Computed values

- VAsF (space group Cmmm, No. 65): r²SCAN (remark: doubtful: it includes the strain energy of another functional's geometry) formation enthalpy -1.43 eV/atom
- CoAg (space group Cmmm, No. 65): GGA-PBEsol formation enthalpy 0.50 eV/atom
- Sr<sub>2</sub>HfSnS<sub>6</sub> (space group P-3m1, No. 164): GGA-PBEsol formation enthalpy -1.34 eV/atom
- LuVGe<sub>4</sub> (space group F222, No. 22): SevenNet-0 (machine-learned potential) formation enthalpy -0.28 eV/atom